First-principles data

r²SCAN+rVV10 run on CaICl (R-3m, no. 166) finished: E_f = -2.31 eV atom⁻¹